orthorhombic cobalt germanide Co3Ge2 [Cmcm] by DFT (r2SCAN) -> unscreened plasma frequency 2.71 eV, rms Fermi velocity ⟨v_F²⟩^(1/2) 2.69 ×10⁵ m/s, ρ·λ 19.7 ×10⁻¹⁶ Ω m², smallest principal plasma frequency 2.03 eV, maximum plasma frequency 3.04 eV, resistivity–mean free path product along the best axis 15.8 ×10⁻¹⁶ Ω m²
SrPdGa4 [Pmma] by DFT (r2SCAN) -> unscreened plasma frequency 4.60 eV, rms Fermi velocity ⟨v_F²⟩^(1/2) 7.80 ×10⁵ m/s, ρ·λ 19.0 ×10⁻¹⁶ Ω m², smallest principal plasma frequency 4.24 eV, maximum plasma frequency 4.83 eV, resistivity–mean free path product along the best axis 17.8 ×10⁻¹⁶ Ω m²